{"compound": "ordered Sn0.25Si0.75", "space_group": "No. 42", "system": "(010) surface plane, 9.6 Å film with H-terminated surfaces", "method": "r²SCAN", "calculated band gap Eg [eV]": 0.95}